Crystal & Symmetry & Theory & Remark & Formation energy [eV per atom] \\
\hline
Na$_2$AuGaF$_6$ & C2/m, No. 12 & LDA & - & -2.6 \\
Li$_2$GeS$_3$ (lithium metathiogermanate) & Imm2, No. 44 & HSE & doubtful: it includes the strain energy of another functional's geometry & -1.0 \\
B$_2$Sc$_3$N$_4$P & I-4m2, No. 119 & GGA-PBEsol & - & -1.0 \\
C$_2$H$_{12}$Ga$_2$N$_2$ & P2$_1$/c, No. 14 & rVV10 & - & -0.1 \\
RbNa$_2$Au$_3$BiAs & R3m, No. 160 & HSE & - & -0.4 \\
ordered Sc$_{0.5}$Al$_{0.5}$N & Cm, No. 8 & MACE-MPA-0 (machine-learned potential) & - & -1.5 \\
CrNb$_4$ & I4/m, No. 87 & HSE & doubtful: it includes the strain energy of another functional's geometry & 0.3 \\
AgRu7 & Fm-3m & r²SCAN & - & 0.4 \\
Au2CuIn & Pmmn & GGA-PBEsol & - & -0.1 \\
NpB$_6$ (neptunium hexaboride) & P4/mmm, No. 123 & GGA-PBEsol & - & -0.2 \\
HfReSe$_3$Te & P3m1, No. 156 & HSE & doubtful: it includes the strain energy of another functional's geometry & -0.7 \\
Co$_3$Pt$_2$Ni & P3m1, No. 156 & GGA-PBEsol & - & 0.0 \\
Ca$_2$IrAlO$_6$ & C2/m, No. 12 & TPSS & doubtful: it includes the strain energy of another functional's geometry & -2.3 \\
TaWCo$_4$ & P-3m1, No. 164 & PET-OMat-S (machine-learned potential) & - & -0.1 \\
Ti$_2$Fe$_2$Rh$_2$GaAl & P-4m2, No. 115 & BEEF-vdW & - & -0.7 \\
ordered In$_{0.5}$Al$_{0.5}$N & C2/m, No. 12 & LDA & doubtful: it includes the strain energy of another functional's geometry & -0.6 \\
Co$_2$B$_3$ & P6$_3$/mmc, No. 194 & MACE-MPA-0 (machine-learned potential) & doubtful: it relaxed to a cell whose proportions differ from the given one's by over 8% & -0.2 \\
UPdSb$_2$ & P4/nmm, No. 129 & mBEEF & doubtful: it includes the strain energy of another functional's geometry & -0.4 \\
Hf$_2$Zr$_7$C$_6$ & P1, No. 1 & HSE & doubtful: it includes the strain energy of another functional's geometry & -0.9 \\
Zn$_2$Sn$_2$As$_3$P & C2, No. 5 & N12 & - & -0.2 \\
SbGaCl$_6$ & C2, No. 5 & r2SCAN+D3(BJ) & - & -1.2 \\
MnAl$_6$Ga$_2$ & P-62m, No. 189 & LDA & - & -0.1 \\
C$_{14}$H$_{14}$N$_4$S$_6$ & P-1, No. 2 & rVV10 & - & -0.1 \\
Sc$_4$AsS$_4$ & I4/m, No. 87 & WC & doubtful: it includes the strain energy of another functional's geometry & -1.9 \\